Crystal; Space group; System; Method; Result
Ag2BiAlSe4; C2/m, No. 12; -; PET-OMat-S (machine-learned potential); lowest q = 0 optical phonon frequency ν_opt (minus sign if imaginary) 49.74 cm-1
RhPdNi2Ge2; P4mm, No. 99; under uniaxial strain of -0.75% in the [100] direction; vdW-DF-cx; density of states N(E) averaged over approximately EF ± 0.2 eV 0.396 states/eV per atom
GeSi6C; Amm2; +1.5% uniaxial strain along [001]; optB86b-vdW; calculated band gap 0.00 eV
Cr3Sn; Pm-3n, No. 223; -; PET-OMat-S (machine-learned potential); lowest q = 0 optical phonon frequency ν_opt (minus sign if imaginary) 92.02 cm-1